H-decorated C_Si near the interface of SiO2 on 4H-SiC(11-20), 0.9 Å from interface 1, 4H-SiC side; HISS (remark: one site in one model; shallow levels aren't counted); favoured charge state with the Fermi energy at the 4H-SiC VBM 1 e; equilibrium defect charge with E_F aligned to the bottom of the conduction band of 4H-SiC -1 e